Simulation summary

| Compound | System | Theory | Remark | Result |
|---|---|---|---|---|
| unsupported (110) nanosheet comprising 12 cationic layers of c-HfO₂ (Fm-3m) | symmetry-restricted, without adsorbates | one-shot HSE06 on r²SCAN+rVV10 orbitals and geometries | not checked against measurements; keeps its phase only while its symmetry is held; the k-mesh can miss a band edge | mean ionization potential (IP) of the top and bottom surfaces 5.87 eV; mean of the top- and bottom-surface EAs 1.21 eV; calculated E_gap (counting any surface states) 4.7 eV |
| a free-standing (110) film of 4 cation layers cut from tetragonal (P42/nmc) Hf0.5Zr0.5O2 | indexed on a 3.6 × 3.6 × 5.2 Å cell, Hf and Zr in alternate planes, with 2 H2O taken up on each face per 26 Å² cell | r²SCAN+rVV10 | the same calculation in HSE06 missed its lab check; sensitive to the arrangement of H; the k-mesh can miss a band edge | bulk-referenced ionization potential (average of the two surfaces) 5.91 eV |
| freestanding (111)-oriented monoclinic ZrO₂ (P21/c) thin film with a thickness of 10 cation layers | unpassivated | one-shot HSE06 on r²SCAN+rVV10 orbitals and geometries | this method missed its lab check; the k-mesh can miss a band edge | bulk-referenced ionization potential (average of the two surfaces) 7.97 eV |